Calculated properties

| crystal | space group | case | method | remark | result | experimental value |
|---|---|---|---|---|---|---|
| zinc-blende mercury selenide | - | P(Se), 1 out of 27 | r2SCAN | - | unit cell dimension a 6.170 Å; mean dopant-site bond length (CN = 4) 2.457 Å; relative change in mean atomic volume -0.716 % | - |
| (10-11)-oriented YCr6Ge6 surface | P6/mmm | 3.9 Å thick | r2SCAN | - | average DOS within approximately ±0.2 eV of the Fermi level 0.490 states/eV per atom | - |
| Ca5Ga | P4/mmm | - | r2SCAN | - | average DOS within approximately ±0.2 eV of the Fermi level 0.825 states/eV per atom | - |
| monoclinic tungsten trioxide | P21/c | As(W) (site 2 of 2), 1 out of 8 | HSE06 | doubtful: the cell isn't fully relaxed | calculated widest gap in the density of states around EF 2.383 eV; calculated energy gap between occupied and unoccupied states 0.000 eV; net spin magnetic moment per cell 0.500 Bohr magnetons; highest spin moment of any atom 0.114 Bohr magnetons | undoped WO3 (P21/c): band gap = 2.6 eV (bulk) |
| Cu4Zn8Sn | C2/m | Al(Zn) (14-fold site), 1 out of 16 | r2SCAN | - | unit cell dimension a 9.938 Å; lattice constant b 8.687 Å; cell parameter along the c axis 5.024 Å; mean dopant-site bond length (CN = 14) 2.837 Å; relative change in mean atomic volume 0.457 % | - |
| KNaAuAsO4 | I-4 | - | TASK | - | average electron effective mass 0.55 m₀ | - |
| SrZnGa2Sn | Imm2 | (100) surface, 4.5 Å film | r2SCAN | - | vacuum work function 3.87 eV | - |
| ScAgGa | - | (100) film, about 9 Å thick ({11-20} on the underlying hexagonal axes), with Mg for the outermost Ag | HSE06 | - | average DOS within approximately ±0.2 eV of the Fermi level 0.554 states/eV per atom | - |
| K2PdNiH6 | P-3m1 | - | LDA | - | average DOS within approximately ±0.4 eV of the Fermi level 0.104 states/eV per atom | - |
| HfTaS3Se | Pm | sheet, 1 layer | rVV10 | - | enthalpy of formation -1.19 eV atom⁻¹ | - |
| RuWO5 | Pmma | - | N12 | - | average DOS within approximately ±0.4 eV of the Fermi level 0.270 states/eV per atom | - |
| TlCrO2Cl2 | Pmm2 | - | LDA+U | - | average electron effective mass 0.46 m₀ | - |
| zinc-blende BeSe | F-43m | Si substituting for Be, 1 in 27 | DD-r2SCANH | - | calculated widest gap in the density of states around EF 1.731 eV; calculated energy gap between occupied and unoccupied states 1.357 eV | undoped BeSe (F-43m): band gap = 4.2 eV |
| (100)-oriented ZrPS surface | P4/nmm | 8.9 Å thick | PBEsol | - | surface energy per unit area 1.28 J/m^2 | - |
| Ti6Al2PN | C2/m | - | PBEsol | - | enthalpy of formation -0.84 eV atom⁻¹ | - |
| ScPd2Ag | P4/mmm | neutral Pd(Ag), supercell of 32 atoms | r2SCAN+D3(BJ) | - | average DOS within approximately ±0.4 eV of the Fermi level 0.130 states/eV per atom | - |
| SrMgZn2Ge2 | - | (11-20) surface slab, thickness: approx. 9 Å, indexing: ordered cell | LDA | - | average DOS within approximately ±0.2 eV of the Fermi level 0.171 states/eV per atom | - |
| (101)-oriented PdIn4 surface | P4/nbm | 6.4 Å thick | rMS-RPBEl | - | vacuum work function 3.97 eV | - |
| BaCa4Mg | P4/mmm | Ag(Mg), 1 out of 4 | r2SCAN | - | substitution energy -0.24 eV | - |
| lithium antimonate (LiSbO3) | R-3c | - | HSE06 | - | unit cell dimension a 5.141 Å; cell parameter along the c axis 13.47 Å; mass per unit volume 5.709 g/cc; nearest-neighbor distance averaged over all atoms 1.924 Å; smallest interatomic separation 1.912 Å | - |
| alpha-lead dioxide | - | Ga(Pb), 1 out of 8 | HSE06 | - | calculated widest gap in the density of states around EF 0.554 eV; calculated energy gap between occupied and unoccupied states 0.554 eV; net spin magnetic moment per cell 1 Bohr magnetons; highest spin moment of any atom 0.501 Bohr magnetons | undoped PbO2 (β, P42/mnm): optical gap = 1.7 eV |
| (100)-oriented Au2SnBi surface | Pmmn | 4.4 Å thick | r2SCAN | - | vacuum work function 4.16 eV | - |
| In2AsSb | Pm | P substituting for Sb (site 3 of 3), 1 in 6 | r2SCAN | - | substitution energy -0.22 eV | - |
| B1 yttrium nitride | - | Pt(Y), 1 out of 16 | HSE06 | - | calculated widest gap in the density of states around EF 0.478 eV; calculated energy gap between occupied and unoccupied states 0.000 eV; net spin magnetic moment per cell 1 Bohr magnetons; highest spin moment of any atom 0.639 Bohr magnetons | undoped YN (Fm-3m): band gap = 1.5 eV |